Simulation summary

Crystal & Theory & Binding of H2 [kJ/mol] & Largest sphere that fits [Å] \\
\hline
LaLa[Rh(CN)6]2 & PBE-D4 & 9.52 & 4.81 \\